{"compound": "gallium nitride (GaN)", "system": "Fe_Ga-As_N, charge +2, spin 5/2, about Cs symmetry, nucleus: Ga with 4 N at 1.91 to 1.98 Å, 2.78 Å from the atom with the most spin", "method": "DD-PBE0 on HSE06 geometries", "remark": "a state with opposed spins is lower; not HSE06's ground state; the isotropic part lacks core polarization", "Fermi contact term for ⁶⁹Ga [MHz]": 4.37, "axial hyperfine coupling constant b of ⁶⁹Ga (with A∥ = a + 2b) [MHz]": 0.65}